DFT results

rev-vdW-DF2//r²SCAN+rVV10 run on bare Ru(0001), reaction Ru(tmm)(CO)3 → Ru(tmm)(CO)2* + CO* (Ru(tmm)(CO)3 = tricarbonyl(trimethylenemethane)ruthenium), 1.01 nm² cell (remark: not checked against measurements) finished: reaction energy (from the separated reactants to the adsorbed products, with the surface annealed) = -3.65 eV
DFT (LDA) run on brookite TiO2 with 3 Te for Ti in 8 formula units, one quasi-random cell, stress-free (remark: the same calculation in r2SCAN+rVV10 missed its lab check; these methods wrongly put other TiO2 phases below rutile; the brookite cell's phonons weren't tested) finished: energy relative to the rutile phase = -64.9 meV per formula unit
RPBE ΔSCF on r²SCAN+rVV10 geometries run on TiN(111) covered by 2/3 ML O + 1/3 ML OH, both on the N sites that continue the bulk lattice, Cl atom (bonded to Ti of the surface; accepting an H bond from O; one of 2 alike) of reacted Cl2 (split into 2 × Cl (on Ti)), surface coverage 1.08 nm⁻² (remark: its lab check passed, but had no case like this; an idealized termination; other products may be lower) finished: core-level Cl 2p3/2 binding energy (from the Fermi level, calibrated to one measured line) = 198.52 eV
r²SCAN-D4//ωB97X-D3(BJ) run on gaseous Mg(OMe), name: methoxomagnesium (remark: not checked against measurements) finished: vertical ionization energy = 7.51 eV, adiabatic ionization energy = 7.45 eV, vertical electron affinity = 0.98 eV, adiabatic electron affinity = 1.08 eV, anion vertical detachment energy = 1.11 eV